DFT results

At the v2-sregTM level, V2HfMoO8 (Cmm2) shows a calculated band gap of 0.0 eV. At the HSE06 level, a rhombohedral AuCrTe2(10-10) slab (R-3m, no. 166) (thickness t = 10.3 Å) shows a calculated band gap of 0.0 eV. At the HSEsol+SOC level, a two-dimensional (2D) nanosheet of monoclinic TiGeTe6 (C2/m, no. 12) (number of layers: 2) shows a calculated band gap of 0.6 eV. According to HSE06, a tetragonal ZrBi(001) slab (P4/nmm, no. 129) (thickness t = 18.8 Å) has a calculated band gap of 0.0 eV. According to HSE06, a rhombohedral Ta2AlC(11-20) slab (R3m, no. 160) (thickness t = 6.1 Å) has a calculated band gap of 0.0 eV. In the lab, bulk Ta2AlC (211 MAX phase, P63/mmc) shows a band gap of 0 eV (a metal, no gap). According to PBEsol, a tetragonal Sc4AgZn(110) slab (P4/mmm, no. 123) (thickness t = 6.9 Å) has a calculated band gap of 0.0 eV. According to HSE12s, a (010) thin film of La6Ag5Al (approximately 8 Å thick, {110} in cubic notation, with gold replacing the outermost silver) has a calculated band gap of 0.0 eV. At the HISS level, a hexagonal HfZrSn(10-10) slab (P-62m, no. 189) (thickness t = 20.0 Å) shows a calculated band gap of 0.0 eV. At the r2SCAN+SOC level, a rhombohedral In5NP2Sb2(11-20) slab (R3m, no. 160) (thickness t = 4.2 Å) shows a calculated band gap of 1.7 eV. At the HSE06 level, a (11-20) thin film of YPd2Sb (thickness ≈ 11 Å, indices referred to the ordered cell, Ag substituted for the outermost Pd) shows a calculated band gap of 0.0 eV. According to r2SCAN, orthorhombic W2PtPd3 (Pmm2, no. 25) has a calculated band gap of 0.0 eV. At the AM05 level, orthorhombic Ti2AgAu3 (Imma, no. 74) shows a calculated band gap of 0.0 eV. According to HSE06, a hexagonal Zr3Au3Cu2(10-10) slab (P-62m, no. 189) (thickness t = 17.8 Å) has a calculated band gap of 0.0 eV. According to PBEsol, hexagonal ordered Sc2In0.5Al0.5 (P-6m2, no. 187) has a calculated band gap of 0.0 eV. At the HSE06 level, a tetragonal TaGeSb(100) slab (P4/nmm, no. 129) (thickness t = 11.1 Å) shows a calculated band gap of 0.0 eV. At the N12 level, a monoclinic Ta3Mo(100) slab (C2/m, no. 12) (thickness t = 4.6 Å) shows a calculated band gap of 0.0 eV. According to HSE06, tetragonal Zr2Co2Sn (P4/mbm, no. 127) has a calculated band gap of 0.0 eV. According to r2SCAN, the (110) surface of NiAu2 (I4/mmm) (8.0 Å film) has a calculated band gap of 0.0 eV. According to r2SCAN, a monoclinic ordered In0.4Al0.6N(100) slab (C2, no. 5) (thickness t = 10.9 Å) has a calculated band gap of 0.7 eV. According to HSE03, beta-barium hexafluorozirconate has a calculated band gap of 8.5 eV. At the PBEsol level, rhombohedral Zr2GaN (R3m, no. 160) shows a calculated band gap of 0.0 eV. According to SG4, a tetragonal Co4AgAl5(110) slab (P4/mmm, no. 123) (thickness t = 8.0 Å) has a calculated band gap of 0.0 eV. According to HSE06, a (110) thin film of HfPd2Sn (about 9 Å thick, with magnesium in place of the outermost hafnium) has a calculated band gap of 0.0 eV. According to HSE06, Ra2LuMoO6 (Fm-3m) has a calculated band gap of 0.0 eV.